Calculated properties

r2SCAN gives monoclinic As₄Ni₄Ti₂Zr (No. 6) a resistivity times mean free path along worst axis of 142 ×10⁻¹⁶ Ω m².

r2SCAN gives La2IrPt4Ga3 (P-4m2) a resistivity times mean free path along worst axis of 22.8 ×10⁻¹⁶ Ω m².